Calculated properties

With BEEF-vdW, we obtain for Y₂PtIn (P4/mmm) a formation energy per atom of -0.8 eV/atom.

With r2SCAN+rVV10, we obtain for CuAu₂Zn (P4mm) a formation energy per atom of -0.1 eV/atom.

Calculations on PbHg₃SeTe₃ (R3m) with revTPSS (remark: doubtful: it includes the strain energy of another functional's geometry) yield a formation energy per atom of -0.1 eV/atom.

Calculations on YNiSi2 (Amm2) with RPA@r2SCAN yield a formation energy per atom of -0.4 eV/atom.

Calculations on RhAl₂ (Cmcm) with PET-OMat-S (machine-learned potential) yield a formation energy per atom of -0.7 eV/atom.

With vdW-DF-cx, we obtain for TaNb2Rh3 (P4/mmm) (remark: doubtful: it includes the strain energy of another functional's geometry) a formation energy per atom of -0.4 eV/atom.

With optPBE-vdW, we obtain for MoTa₂W₃ (Cmm2) a formation energy per atom of 0.0 eV/atom.

With DFT (PBEsol), we obtain for Cd₂Ge₂PAs₃ (C2) a formation energy per atom of -0.1 eV/atom.

With rVV10, we obtain for LuHBr (R-3m) a formation energy per atom of -1.3 eV/atom.

Calculations on K₂ScO₆Cl (Fm-3m) with optB88-vdW yield a formation energy per atom of -1.2 eV/atom.

Calculations on B4Se4Cl3F (Amm2) with rVV10 yield a formation energy per atom of -0.7 eV/atom.

With MACE-MPA-0 (machine-learned potential), we obtain for Pd₂Cu₃ (C2/m) a formation energy per atom of -0.1 eV/atom.

With DFT-LDA, we obtain for CsRb4F5 (C2/m) (remark: doubtful: it includes the strain energy of another functional's geometry) a formation energy per atom of -2.9 eV/atom.

Calculations on ZrNb3S8 (P-3m1) with rev-vdW-DF2 (remark: doubtful: it includes the strain energy of another functional's geometry) yield a formation energy per atom of -1.3 eV/atom.

Calculations on VMoNbC₃ (Imm2) with DFT (r2SCAN) yield a formation energy per atom of -0.4 eV/atom.

With DFT (PBEsol), we obtain for K₂MgH₃F (Immm) a formation energy per atom of -1.0 eV/atom.

With DFT (PBEsol), we obtain for LuAu₂GaS₄ (I-4) a formation energy per atom of -0.7 eV/atom.

With hybrid DFT (HSE06), we obtain for TaAgCu₂ (P4/mmm) (remark: doubtful: it includes the strain energy of another functional's geometry) a formation energy per atom of 0.2 eV/atom.

Calculations on IrRuCuAl (F-43m) with DFT (r2SCAN) yield a formation energy per atom of -0.3 eV/atom.

Calculations on CsRbLi2Se2 (P4mm) with mBEEF yield a formation energy per atom of -1.3 eV/atom.

Calculations on Ca₃Cu₂O₅ (Immm) with DFT (r2SCAN) yield a formation energy per atom of -2.2 eV/atom.

Calculations on K₂CsOI (P4/mmm) with DFT (r2SCAN) yield a formation energy per atom of -1.4 eV/atom.

With DFT-LDA, we obtain for SrSF₆ (C2) (remark: doubtful: it includes the strain energy of another functional's geometry) a formation energy per atom of -2.6 eV/atom.

With MS-B86bl, we obtain for KS8 (I-4m2) a formation energy per atom of 0.0 eV/atom.

With BLYP, we obtain for Ta₃C₂ (R-3c) a formation energy per atom of -0.6 eV/atom.

With LAK, we obtain for CuNi₄Zn₅ (P4/mmm) (remark: doubtful: it includes the strain energy of another functional's geometry) a formation energy per atom of -0.1 eV/atom.

With hybrid DFT (HSE06), we obtain for Sc₄SbS₄ (I4/m) a formation energy per atom of -1.9 eV/atom.

With BLYP, we obtain for VPd₂ (Cmcm) (remark: doubtful: it includes the strain energy of another functional's geometry) a formation energy per atom of -0.2 eV/atom.

With DFT-LDA, we obtain for CuHg₂AlSe₂S₂ (Fmm2) (remark: doubtful: it includes the strain energy of another functional's geometry) a formation energy per atom of -0.5 eV/atom.

With DFT (PBEsol), we obtain for Ta₄WRu₃ (P4/mmm) a formation energy per atom of -0.3 eV/atom.

Calculations on Ge₂S₃Te (P3m1) with rVV10 yield a formation energy per atom of -0.2 eV/atom.

Calculations on La₂Au₄Zn₃Cd (C222) with MACE-MPA-0 (machine-learned potential) yield a formation energy per atom of -0.6 eV/atom.